{"compound": "trigonal TmHF2", "space_group": "P-3m1, no. 164", "method": "r2SCAN", "K_0 [GPa]": 72}
{"compound": "hexagonal Be4TeO7", "space_group": "P6_3mc, no. 186", "method": "r2SCAN", "K_0 [GPa]": 201}
{"compound": "monoclinic MgCu5Ge2O8", "space_group": "C2/m, no. 12", "method": "r2SCAN", "K_0 [GPa]": 144}
{"compound": "monoclinic HfCu2Te3", "space_group": "C2/m, no. 12", "method": "r²SCAN+rVV10", "K_0 [GPa]": 51}
{"compound": "cubic Sn3InCu4Mg4", "space_group": "P-43m, no. 215", "method": "r2SCAN", "K_0 [GPa]": 71}
{"compound": "orthorhombic Cu3MnMg2Sb3", "space_group": "Imm2, no. 44", "method": "r2SCAN", "K_0 [GPa]": 78}
{"compound": "Gd2Cu2O5", "space_group": "Pbam", "method": "r2SCAN", "K_0 [GPa]": 146}
{"compound": "tetragonal Ga3Fe2N5", "space_group": "I-4m2, no. 119", "method": "r2SCAN", "K_0 [GPa]": 187}
{"compound": "hexagonal Ir6Ta7B8", "space_group": "P6/m, no. 175", "method": "r2SCAN", "K_0 [GPa]": 323}
{"compound": "cubic Be4PtRe", "space_group": "F-43m, no. 216", "method": "r2SCAN", "K_0 [GPa]": 219}
{"compound": "Ti4Ag9C3", "space_group": "P2/m", "method": "PBEsol", "K_0 [GPa]": 135}
{"compound": "tetragonal Cd2TeSe", "space_group": "P-4m2, no. 115", "method": "r²SCAN+rVV10", "K_0 [GPa]": 48}
{"compound": "trigonal Mn2AgLaSr3O9", "space_group": "P3, no. 143", "method": "r²SCAN+U", "K_0 [GPa]": 121}
{"compound": "cubic Cr2Ca3Si3O12", "space_group": "Ia-3d, no. 230", "measured": "bulk modulus 162 GPa (uvarovite, garnet, single crystal, 298 K, adiabatic)", "method": "r²SCAN+U", "K_0 [GPa]": 161}
{"compound": "orthorhombic Al2MgSiAs4", "space_group": "Pmc2_1, no. 26", "method": "r2SCAN", "K_0 [GPa]": 71}
{"compound": "SnBi3As6", "space_group": "R3m", "method": "r²SCAN+rVV10", "K_0 [GPa]": 44}
{"compound": "monoclinic TaTiO4", "space_group": "P2_1/c, no. 14", "method": "r2SCAN", "K_0 [GPa]": 228}
{"compound": "cubic Au3Ge2Si3P6", "space_group": "I-43m, no. 217", "method": "r2SCAN", "K_0 [GPa]": 92}
{"compound": "monoclinic VPtO4", "space_group": "C2/m, no. 12", "method": "r²SCAN+U", "K_0 [GPa]": 130}
{"compound": "Cs2CaCdF6", "space_group": "Fm-3m", "method": "r2SCAN", "K_0 [GPa]": 60}
{"compound": "monoclinic Y4Ba4K8Se11SI3Br", "space_group": "Pm, no. 6", "method": "r2SCAN", "K_0 [GPa]": 30}
{"compound": "AgMgAuSiTe4", "space_group": "I-4", "method": "r²SCAN+rVV10", "K_0 [GPa]": 49}
{"compound": "orthorhombic Sn3Te2Se", "space_group": "Pnma, no. 62", "method": "r2SCAN", "K_0 [GPa]": 21}
{"compound": "orthorhombic GaHgAsBr2", "space_group": "Fddd, no. 70", "method": "r²SCAN+rVV10", "K_0 [GPa]": 32}